[SevenNet-l3i5 (machine-learned potential)] hexagonal Zr₄InC₂S (P6̄m2, No. 187), V_S×, 32-atom supercell, referenced to the pure elements: formation energy = 3.5 eV
[PBEsol] monoclinic In₃Ga₂Al₃As₈ (Cm, No. 8), V_In× (site 2 of 3), 48-atom supercell, referenced to the pure elements (remark: doubtful): formation energy = 2.9 eV
[MACE-MPA-0 (machine-learned potential)] Ti3Cr2C2N3 (R-3m), neutral Ti vacancy (next to 3 C and 3 N), 40-atom cell, from the pure elements: formation energy = 4.8 eV
[r²SCAN+D3(BJ)] Sb4Se3 (R-3m), neutral Sb interstitial, 28-atom cell, Sb-rich: formation energy = 2.3 eV
[N12] tetragonal MgY₂Rh (P4/mmm, No. 123), Heᵢ×, 32-atom supercell, referenced to the pure elements (remark: doubtful: it includes the strain energy of another functional's geometry): formation energy = 1.7 eV
[OFR2] hexagonal YAgAl (P6̄m2, No. 187), V_Y× (site 1 of 2), 36-atom supercell, referenced to the pure elements (remark: doubtful: it includes the strain energy of another functional's geometry): formation energy = 3.0 eV
[LDA] rhombohedral CdHg₃Zn₃Te₇ (R3m, No. 160), V_Hg× (site 3 of 3), 42-atom supercell, referenced to the pure elements (remark: doubtful: it includes the strain energy of another functional's geometry): formation energy = 1.7 eV
[HSE06] orthorhombic Hg₅O₄Cl₂ (Ibam, No. 72), Oᵢ×, 44-atom supercell, referenced to the pure elements (remark: doubtful: it includes the strain energy of another functional's geometry): formation energy = 1.7 eV
[HSE06] monoclinic In₃Ga₄P₅As₂ (Cm, No. 8), Fᵢ×, 42-atom supercell, referenced to the pure elements (remark: doubtful: it includes the strain energy of another functional's geometry): formation energy = -1.1 eV
[PBEsol] rhombohedral Ga₃Al₅P₇As (R3m, No. 160), Gaᵢ×, 48-atom supercell, referenced to the pure elements: formation energy = 2.9 eV
[HSE06] trigonal HfTiSi (P31m, No. 157), V_Si× (next to 6 Hf and 3 Ti), 27-atom supercell, referenced to the pure elements (remark: doubtful: it includes the strain energy of another functional's geometry): formation energy = 4.4 eV
[r²SCAN+D3(BJ)-ATM] Ga2AlSb3 (P63mc), neutral Ga vacancy (site 2 of 2), 36-atom cell, from the pure elements (remark: doubtful): formation energy = 2.5 eV
[HSE06] monoclinic B₃NPAs (Cm, No. 8), N_As×, 24-atom supercell, referenced to the pure elements (remark: doubtful: it includes the strain energy of another functional's geometry): formation energy = -0.2 eV
[PET-MAD-S 1.6 (machine-learned potential)] trigonal Zr₃TiSb₂As₂ (P3m1, No. 156), Ti_As× (next to 3 Ti and 3 Zr), 32-atom supercell, referenced to the pure elements: formation energy = 4.0 eV
[PET-OMat-S (machine-learned potential)] tetragonal SrFe₂PAs (I4mm, No. 107), V_Fe×, 25-atom supercell, referenced to the pure elements: formation energy = 0.9 eV
[HSE06] orthorhombic Sc₇Ga₃N₂ (Cmmm, No. 65), V_Ga× (next to 2 Ga and 10 Sc), 24-atom supercell, referenced to the pure elements (remark: doubtful: it includes the strain energy of another functional's geometry): formation energy = 3.0 eV